Computed values

1. GaEt3 adsorbed on bare NiSi(010), in the setting Pnma, whose b is the shortest axis, coverage 0.89 per nm², intact: rev-vdW-DF2 (remark: may include a relaxation of the slab itself; partly dissociated, with a bond stretched by over 18%; the thin slab distorts; the surface is metastable, as it has a lower form; at best metastable, as a reacted form is lower in r2SCAN+rVV10) shortest bond from adsorbate Ga to surface Ni 2.49 Å